Simulation summary

We ran r2SCAN on the (110) surface plane of clinopyroxene-type LiVO3 and found that its surface energy is 0.3 J/m2.
We ran r2SCAN on the (103) surface plane of SmCu6In6 [Immm, orthorhombic] and found that its surface energy is 1.1 J/m2.
When the (102) surface plane of ZnIn2GeP4 [I-42m, tetragonal] is calculated with r2SCAN, the surface energy is 0.8 J/m2.
When the (113) surface of LaRhC2 [P41] is calculated with r2SCAN, the surface energy is 1.4 J/m2.
We ran r2SCAN on the (01-12) surface of SnNb(PO4)3 [R3c] (remark: may be polar) and found that its surface energy is 1.0 J/m2.
We ran r2SCAN on the (112) surface plane of ErZn12 [I4/mmm, tetragonal] and found that its surface energy is 1.1 J/m2.
We ran r2SCAN on the (100) surface plane of Hf6Zr3O [Cmc21, orthorhombic] and found that its surface energy is 2.0 J/m2.
We ran r2SCAN+rVV10 on the (10-2) surface plane of Ba2SnSb3 [Pm, monoclinic] and found that its surface energy is 0.5 J/m2.
We ran r2SCAN on the (001) surface plane of MgAl(HPO4)(PO4)·2H2O [P21, monoclinic] and found that its surface energy is 0.5 J/m2.
We ran r2SCAN+rVV10 on the (0001) surface of NaIrSe2 [R-3m] (remark: may be polar) and found that its surface energy is 1.1 J/m2.
We ran r2SCAN on the (021) surface plane of β-NbPd3 [Pmmn, orthorhombic] and found that its surface energy is 2.1 J/m2.
We ran r2SCAN+rVV10 on the (010) surface of TaMo [Cmmm] and found that its surface energy is 3.0 J/m2.
We ran r2SCAN on the (110) surface of Mg6GaGe2 [Immm] and found that its surface energy is 0.7 J/m2.
We ran r2SCAN+rVV10 on the (100) surface of NaLi2Bi [Fm-3m] and found that its surface energy is 0.7 J/m2.
When the (331) surface plane of ordered Cd0.75Zn0.25S [P-43m, cubic] is calculated with r2SCAN, the surface energy is 0.6 J/m2.
We ran r2SCAN+rVV10 on the (210) surface plane of ordered ZnSiAs0.5P1.5 [C2, monoclinic] and found that its surface energy is 1.1 J/m2.
We ran r2SCAN+rVV10 on the (0001) surface plane of ordered In0.5Ga0.5O [R32, rhombohedral] and found that its surface energy is 0.6 J/m2.
We ran r2SCAN on the (211) surface plane of La7YAl8O24 [Pm-3m, cubic] (remark: may be polar) and found that its surface energy is 1.9 J/m2.
When the (110) surface of Nb5Pd4P4 [I4/m] is calculated with r2SCAN, the surface energy is 1.6 J/m2.
When the (0001) surface plane of RuIr2 [P-3m1, trigonal] is calculated with r2SCAN, the surface energy is 2.2 J/m2.
We ran r2SCAN on the (100) surface of Ca4Ti4O11 [P1] and found that its surface energy is 1.1 J/m2.
We ran r2SCAN on the (110) surface of ReSi [P4/nmm] and found that its surface energy is 2.1 J/m2.
When the (11-2) surface plane of Cu2CdGeTeS3 [Cm, monoclinic] is calculated with r2SCAN, the surface energy is 0.5 J/m2.
We ran r2SCAN on the (102) surface plane of one-dimensional long-period superstructure PdCu3 [P4/mmm, tetragonal] and found that its surface energy is 1.9 J/m2.
When the (110) surface plane of RuGa15Ge4Sb8Te4 [Cm, monoclinic] is calculated with r2SCAN+rVV10, the surface energy is 0.8 J/m2.
When the (120) surface plane of beta-SiB3 is calculated with r2SCAN, the surface energy is 2.1 J/m2.
When the (101) surface plane of Ca4CrN4 [Pnma, orthorhombic] (no spin) is calculated with r2SCAN, the surface energy is 0.8 J/m2.
We ran r2SCAN+rVV10 on the (110) surface of Ag2HgGeSe3S [Cm] and found that its surface energy is 0.4 J/m2.
We ran r2SCAN on the (01-12) surface of Li8In3 [R-3m] and found that its surface energy is 0.6 J/m2.
We ran r2SCAN+rVV10 on the (20-3) surface plane of In2S5 [C2/m, monoclinic] (remark: perhaps lowered by a distortion) and found that its surface energy is 0.3 J/m2.
We ran r2SCAN on the (110) surface plane of L21 Co2TaGa (no spin) and found that its surface energy is 2.0 J/m2.
We ran PBEsol on the (010) surface plane of Ga2AlN3 [Imm2, orthorhombic] and found that its surface energy is 1.9 J/m2.